Calculated properties

the third intermediate in the aqueous cleavage of the W-N bond of WO2(OH)-NHWO2OH (a cluster model of the oxidised surface of a nitride of W) by HO2⁻ (keeping its O-O bond) (3 further explicit waters, etchant at 1 mol/L, a path on which the metal first binds the new group; at this point: with the bond whole and a new group other than water on the metal) was studied in B3LYP-D4/C-PCM, where its length of the W–N bond to the leaving group equals 2.215 angstrom.